Simulation summary

Compound & Symmetry & System & Functional & Remark & Result \\
\hline
interstitial H near the SiO₂/GaN(11̄00) interface & - & amorphous SiO₂ layer, 2.1 Å away from interface 1, bonded to 1 oxygen when the charge is +1 and to 1 gallium when it is -1 & HISS & one site in one model; the H stays a proton, with its electrons on the stack's own atoms; its depth differs with its charge; the same calculation in HSE06 missed its lab check & effective correlation energy U (charge 0) -0.18 eV \\
Al-doped tetragonal (P42/nmc) ZrO₂ with Al on 12.5% of cation sites and compensating vacancies on 3.12% of O sites & - & lattice-matched to the polar phase's (111) plane under -2% biaxial strain, own minimum-energy orientation, cation disorder from a single Zr₂₈Al₄O₆₂ SQS & r2SCAN+rVV10 & the tetragonal cell is distorted, and is tetragonal only on average & effective coordination number of Al 4.2; mean bond length of Al 1.814 Å; effective coordination number of Zr 6.6; mean bond length of Zr 2.140 Å; effective coordination number of O 3.1; mean bond length of O 2.084 Å \\
fragmentation of adsorbed SiH₃CH₃ into adsorbed SiH₂CH₃ and one hydrogen adatom on the Si-terminated (111) face of C54 TiSi₂ precovered with chlorine at an areal density of 10.3 atoms/nm² & - & supercell area of 1.36 nm² & harmonic transition-state theory on optB88-vdW//rev-vdW-DF2 & the same calculation in rev-vdW-DF2 missed its lab check on clean surfaces' barriers; the surface itself rearranges; the layer rearranges into a lower form than its reference; the layer has a lower arrangement that the search missed; the barrier may be too high, as the path starts above the reactants' lowest state; counts from the reactant's rearranged layer; the top may be too high, as its layer is in a higher form than the reactant's; may include a further rebuilding of the surface & log10 of the forward rate constant in s⁻¹ (200 °C) -6.3; log10 of the forward rate constant in s⁻¹ (300 °C) -3.3; log10 of the forward rate constant in s⁻¹ (400 °C) -1.1 \\
monoclinic HfO₂ & - & scandium–tungsten defect pair (Sc_Hf–W_Hf), q = -1, S = 1, approximate C1 symmetry & DD-PBE0 on HSE06 geometries & - & net spin on all the Hf atoms 0.06 electrons; net spin on all the O atoms 0.43 electrons; net spin on all the Sc atoms 0.00 electrons; net spin on all the W atoms 1.50 electrons \\
bilayer of GaSe-type GaInSe2 (Se-Ga-In-Se from the bottom) on ZrSe2 in AbC CbbC stacking & - & anion positions in capital letters, lowest plane first, strained to remove the lattice mismatch & HSE06-D3(BJ) on r2SCAN+rVV10 geometries & not checked against measurements & electrostatic potential step (vacuum above minus below) -185.3 mV \\
F on N's site with added H near the interface of Al2O3 on GaN(0001) & - & interface 1 (Al₂O₃ on Ga-polar GaN(0001)), 6.2 Å into the GaN & TASK & one site in one model; shallow levels aren't counted & stable charge with the Fermi level at the VBM of GaN 3 e; stable charge with the Fermi level at the CBM of GaN 1 e \\
wurtzite GaN & P63mc & Sc on Ga's site next to interstitial N, charge -1 & r²SCAN & such values missed their lab check & initial-state N 1s binding-energy shift from the perfect crystal (one atom 3.2 Å from the defect's centre, the higher in value of 2 sorts there) -0.48 eV; initial-state N 1s binding-energy shift from the perfect crystal (one atom 3.3 Å from the defect's centre) -0.42 eV; initial-state N 1s binding-energy shift from the perfect crystal (one atom 4.1 Å from the defect's centre) -0.23 eV \\
bare rutile TiO2(110) & - & O atom (in OH; bonded to H, and to Ti of the surface) of the adsorbed product of the step H2O → OH* + H* (H2O dissociates at a bond to H), coverage 0.87 per nm² & r2SCAN ΔSCF on r2SCAN+rVV10 geometries & the product may have lower forms & core-level O 1s binding energy (from the vacuum level of the adsorbate-free surface, calibrated to one measured line) 537.06 eV; core-level O 1s binding-energy shift (relative to the substrate's own line) 1.00 eV; initial-state part of the O 1s shift (relative to the substrate's own line) -0.14 eV; final-state (screening) part of the O 1s shift (relative to the substrate's own line) 1.14 eV \\